ZnInGaO<sub>4</sub> (#160), phosphorus-on-gallium substitution (PGa), ordered approximant, net defect charge +2 e, 1×10²⁶ defects/m³, e-ph scattering omitted by HSE06 (partly with r²SCAN force constants) + T-matrix and Boltzmann transport (remark: the same calculation in r2SCAN missed its lab check on dopants that give free carriers; the defect's scattering is probably a little low; the real, disordered material conducts heat much less well) => mean phonon relaxation rate due to defect scattering at 0.5 THz 0.020 ns⁻¹